Calculated properties

- a-In–Ga–Zn–O with cation ratio In:Ga:Zn = 10:1:1, O atom (bonded to 2 In and 1 Ga; 1.91 Å from the defect) at interstitial H (charge -1; as a hydroxyl; nearest metals In at 2.4 Å, In at 2.7 Å, In at 2.8 Å, Ga at 2.9 Å and In at 3.4 Å): r2SCAN (remark: such values missed their lab check; a learned potential made the glass; the structure isn't a minimum in HSE06; it may ionize in a larger cell; metals trap two of the electrons, and in HSE06 such forms are almost never as stable as charge +1; includes a lasting rearrangement of the glass) C_Q(¹⁷O) 5.33 MHz, electric-field-gradient (EFG) asymmetry η 0.41
- amorphous In2O3, O atom (bonded to 4 In; 3.01 Å from the defect) at an O vacancy (charge +2; the missing O was bonded to 4 In; nearest metals In at 2.4 Å, In at 2.4 Å, In at 2.4 Å, In at 2.5 Å and In at 3.1 Å): r2SCAN (remark: such values missed their lab check; a learned potential made the glass) C_Q(¹⁷O) 0.55 MHz, electric-field-gradient (EFG) asymmetry η 0.37
- non-crystalline In-Ga oxide of metal composition In:Ga = 1:5, O atom (bonded to 4 Ga at 1.86 to 2.14 Å), quenched sample no. 8, free of defects: HSE06 on r²SCAN geometries (remark: such values missed their lab check; a learned potential made the glass) C_Q(¹⁷O) 2.66 MHz
- amorphous InGaZnO4 with a low mass density of 5.53 g cm⁻³, O atom (bonded to 2 Ga and 1 Zn; 3.47 Å from the defect) at interstitial H (charge +1; as a hydroxyl; nearest metals In at 2.7 Å, In at 2.8 Å, In at 3.0 Å, Ga at 3.2 Å and Ga at 3.3 Å): HSE06 on r²SCAN geometries (remark: such values missed their lab check; a learned potential made the glass; includes a lasting rearrangement of the glass) C_Q(¹⁷O) 5.78 MHz